Calculated properties

| Crystal | Symmetry | System | Theory | Remark | Result | experiment |
|---|---|---|---|---|---|---|
| SiC | P-3m1, trigonal | - | r2SCAN | - | net magnetization 0.00 μB/atom | - |
| Co3Si2O5Cl4 | P31m, trigonal | - | r2SCAN+U+rVV10 | the magnetic order is undecided | maximum on-site magnetic moment 2.58 Bohr magnetons; volume magnetization μ_0M 0.51 T; E(lowest non-FM order) − E(FM) 0.0 meV per magnetic atom | - |
| L10 MnAl | - | - | r2SCAN | - | ρ 4.90 g/cc; energy relative to the most stable decomposition products -66 meV/atom; cohesive energy (E_coh) 3.74 eV/atom; DOS(E_F) 0.36 per eV per atom | MnAl (τ (L1_0), P4/mmm): density = 5.2 g/cm³ |
| Rb5Cu5O8(O2)2 | C2/m | (110) surface | r2SCAN+U | - | valence band maximum below the vacuum level 4.37 eV | - |